The reaction O-H* + Mo(NtBu)2(NMe2)2 → O-Mo(NtBu)2(NMe2)* + HNMe2 (Mo(NtBu)2(NMe2)2 = bis(tert-butylimido)bis(dimethylamido)molybdenum) at a full inhibitor layer of trimethoxy(propyl)silane (bound by Si(nPr)(OMe)3 + H* → SiC5H13O2* + CH4O; 2.8 per nm²) on amorphous SiO₂ with 4.1 OH per 100 Å² of surface (simulation cell cross-section 1.45 nm²) was studied in r2SCAN+rVV10 (remark: not checked against measurements; from a constrained structure, not a true saddle; one patch of a glass that a learned potential made; the slab has a lower form), where its TS energy relative to separated reactants equals 4.09 eV and its transition-state energy relative to the adsorbed state equals 4.91 eV.